DFT results

LiCo₃O₆ [#12] (ε_biax = -1% in the (001) plane) was studied in DFT (PBEsol), where its lattice parameter a equals 4.769 angstrom, its cell length b equals 8.231 angstrom, its c equals 5.124 angstrom, its mass per unit volume equals 4.861 g/cm^3, its ⟨d_NN⟩ equals 1.880 angstrom and its minimum first-shell coordination distance d_min of Li equals 2.126 angstrom.

MoReSe₄ [#187] was studied in DFT (PBE), where its average DOS within approximately ±0.2 eV of the Fermi level equals 0.549 states/eV per atom, its spin polarization ratio near the Fermi energy equals 21.38 % and its largest atomic spin magnetic moment equals 0.455 μ_B.